Calculated properties

Ga4AsPSb2 (space group Pm), Si_P center, 1 of 4 replaced
functional: LDA
remark: doubtful: it includes the strain energy of another functional's geometry
substitutional energy: 1.02 eV

HfNbS4 (space group P2/m), Sb_Nb center, 1 of 4 replaced
functional: SevenNet-0 (machine-learned potential)
remark: doubtful: it includes the strain energy of another functional's geometry
substitutional energy: 2.02 eV

NbWMo2S8 (space group P3m1), Sb_Mo center (site 2 of 2), 1 of 6 replaced
functional: PET-MAD-S 1.6 (machine-learned potential)
remark: doubtful: it includes the strain energy of another functional's geometry
substitutional energy: 4.90 eV

ordered Ge1.5Si1.5N4 (space group Imm2), Al_Ge center (4-fold site), 1 of 6 replaced
functional: r2SCAN
substitutional energy: -0.89 eV